orthorhombic SrCoAl4 in No. 51, (001) facet, no spin by DFT-r2SCAN => workfunction 2.4 eV
tetragonal HfGeTe in No. 129, (001) facet by r2SCAN+rVV10 => workfunction 4.8 eV